DFT results

Calculations on RbKLi2Te2 (P4mm) with PET-OMat-S+D3(BJ) (machine-learned potential) yield a shear modulus (VRH average) of 12.88 GPa, a Young's modulus (Voigt–Reuss–Hill average) of 32.24 GPa, a C11 of 43.60 GPa, a C12 of 8.62 GPa, a C13 of 13.89 GPa and a C33 of 34.49 GPa. Calculations on K2Zn2AsSb (P-6m2) with PET-OMat-S (machine-learned potential) yield a shear modulus (VRH average) of 19.30 GPa, a Young's modulus (Voigt–Reuss–Hill average) of 46.64 GPa, a C11 of 82.61 GPa, a C12 of 21.33 GPa, a C13 of 6.28 GPa and a C33 of 34.15 GPa. With MACE-MPA-0 (machine-learned potential), we obtain for BaAu2SiTe4 (I222) a shear modulus (VRH average) of 7.56 GPa, a Young's modulus (Voigt–Reuss–Hill average) of 20.43 GPa, a ν_VRH of 0.351, a speed of sound (longitudinal, polycrystalline) of 2.261 km s⁻¹, a S-wave velocity of the polycrystalline material of 1.083 km s⁻¹ and an elastic-constant Debye temperature TD of 111.4 K. Calculations on SrPt3Ga4 intermetallic (P4/mmm) with PET-OMAD-S (machine-learned potential) yield a shear modulus (VRH average) of 20.83 GPa, a Young's modulus (Voigt–Reuss–Hill average) of 58.54 GPa, a C11 of 132.4 GPa, a C12 of 78.44 GPa, a C13 of 94.07 GPa and a C33 of 131.5 GPa.